First-principles data

At the PBEsol on HSE06 geometries level, a Si dangling bond (backed by three Si) (charge 0; spin moment 1 μB; 0.7 Å into the Si from the Si/SiO2 interface at the channel's lower face; nearest its centre are Si at 0.0 Å, Si at 2.3 Å and Si at 2.3 Å) in a stack of Si(001) channel with Al-doped HfO₂/SiO₂ as gate dielectric (remark: atoms' shifts narrowly missed their lab check; one small model of the interface) shows a defect-induced Si 2p BE shift in the initial-state approximation (one atom, 0.0 Å from the defect center) of 0.32 eV, a mean initial-state Si 2p core-level shift (CLS) in binding energy due to the defect for 2 atoms at 2.3 Å from its centre of 0.08 eV, a defect-induced Si 2p BE shift in the initial-state approximation (one atom, 2.4 Å from the defect center) of 0.04 eV, a defect-induced O 1s BE shift in the initial-state approximation (one atom, 3.3 Å from the defect center) of -0.01 eV, a mean initial-state Si 2p core-level shift (CLS) in binding energy due to the defect for 2 atoms at 3.4 Å from its centre of 0.04 eV and a mean initial-state O 1s core-level shift (CLS) in binding energy due to the defect for 3 atoms at 3.6 Å from its centre of 0.01 eV.
According to r2SCAN meta-GGA, the 12 non-hydroxyl O atoms (those within 4 Å of the defect) at interstitial H (charge -1; as a hydroxyl; nearest metals Zn at 2.5 Å, Ga at 2.5 Å, Ga at 2.6 Å, Ga at 2.8 Å and Ga at 3.2 Å) in amorphous In-Ga-Zn-O (In:Ga:Zn = 2:3:1) (remark: not checked against measurements; a learned potential made the glass; metals trap two of the electrons, and in HSE06 such forms are almost never as stable as charge +1; without the cell's charged background, about 0.2 eV higher per unit of positive charge) has an initial-state ⟨E_B(defect) − E_B(no defect)⟩ for the O 1s level of the same atoms of -0.01 eV.
At the DFT-LDA level, a coherent rutile TiO₂/SnO₂ multilayer with periodic (101) stacking (1 and 1 cation planes in turn, stress-free, space group Pc, the ideal rutile cell's axes) (remark: the same calculation in PBEsol on the r2SCAN+rVV10 structure missed its lab check) shows an ion-clamped dielectric constant in the a direction of 5.52, an ε_∞ along b of 5.64 and a cc component of the high-frequency dielectric tensor ε_∞ of 6.31.
According to binary-encounter-Bethe (BEB) theory on Hartree-Fock orbitals with an ωB97M-V threshold, gaseous MoCl3(NEt2) (name: trichloro(diethylamido)molybdenum) (remark: not checked against measurements; Hartree-Fock's electronic state may differ from DFT's) has a σ_max (total electron-impact ionization) of 25.1 Å² and an electron energy at which the ionization cross section peaks of 76 eV.
According to HSE06 hybrid DFT, F_i in an a-HfO₂ stack between TiN(001) electrodes with 5.2 O/nm² in excess (8.8 Å from the electrode's outer plane at interface 1, in the amorphous HfO2, 8.6×10¹³ per cm²) (remark: one site in one model) has a charge state of the defect when the electrode sets the Fermi level of -1 e, a number of electrons transferred from the defect to the electrode (Bader) of -0.32, a nearest-neighbour distance of the F atom (F–Hf) of 2.05 Å and an atoms-in-molecules (AIM) net charge on the fluorine atom of -0.78 e.
At the PBEsol on HSE06 geometries level, C on O's site next to F on O's site in monoclinic HfO2 [P21/c] (charge 0, spin 1/2, on the O site with 4 Hf at a mean 2.20 Å and the O site with 3 Hf at a mean 2.08 Å, about C1 symmetry, nucleus: Hf with 6 O at 2.06 to 2.25 Å and 1 C at 2.24 Å, 2.24 Å from the atom with the most spin) (remark: this charge is never the stable one; the isotropic part lacks core polarization) shows an isotropic component of the ¹⁷⁷Hf hyperfine tensor of 48.8 MHz and a ¹⁷⁷Hf dipolar HFC A_dip (A∥ = A_iso + 2A_dip) of 7.16 MHz.
According to r²SCAN on HSE06 geometries, a Feᵢ center in 4H-silicon carbide (4H polytype, charge +1, spin 3/2, about C3v symmetry) has a total carbon spin population of 0.35 electrons, a total iron spin population of 2.48 electrons and a total silicon spin population of 0.17 electrons.
At the LAK on r²SCAN geometries level, F-substituted β-Ga₂O₃ (C2/m, F on O sites, F/(F+O) = 5.56 at.%, 3.2×10²¹ cm⁻³) (periodic array of neutral dopants, site beside 3 Ga (1 of them tetrahedral), at the undoped r2SCAN lattice, site symmetry m, no spin-orbit coupling) (remark: the same calculation in HSE06 missed its lab check; another form is close in energy, and other methods may prefer it) shows a m*_opt along a (rigid-band model of the undoped host at the same electron density) of 0.614 mₑ, a rigid-band optical effective mass of the undoped host along the b axis at the same electron density of 0.578 mₑ and an optical (conductivity) effective mass of electrons in the c* direction (undoped host, RBA, same carrier density) of 0.570 mₑ.